Si5Ge2CSn2 (Imm2) by PET-MAD-S 1.6 (machine-learned potential) -> E_f 0.31 eV/atom
BiSbSe3 (R3m), 2D sheet, 1-layer-thick film by LDA (remark: doubtful: it includes the strain energy of another functional's geometry) -> E_f -0.27 eV/atom
ScAlN2 (Pmmn) by PET-OMat-S+D3(BJ) (machine-learned potential) -> E_f -1.70 eV/atom
PdNiSi2 (P21) by GGA-PBE (remark: doubtful: it includes the strain energy of another functional's geometry) -> E_f -0.28 eV/atom